{"compound": "Ag1 Ba4 Mg3", "space_group": "#123", "system": "Au incorporated on the Mg sublattice (14-fold site), 1 of 12 replaced", "method": "HSE", "density of states within about 0.4 eV of the Fermi level [states/eV per atom]": 0.818}